We ran DFT-PBEsol on atomic iodine adsorbed on the (100) surface of Cu (Fm-3m, no. 225) (unreconstructed vicinal (9 -1 1) surface, steps along [011], terrace width 11.4 Å, one I per 7.6 Å of step length, I at a step site, bound to 2 step-edge and 1 step-foot Cu atoms) (remark: not checked against measurements) and found that its energy relative to the most stable terrace site is 0.10 eV.
When atomic fluorine adsorbed on the (110) surface of NiAl (Pm-3m, no. 221) (unreconstructed vicinal (5 4 -1) surface, steps along [1-11], terrace width 10.5 Å, one F per 9.9 Å of step length, F at a step site, bound to 1 step-edge Al) is calculated with DFT-PBEsol (remark: not checked against measurements), the energy relative to the most stable terrace site is -0.57 eV.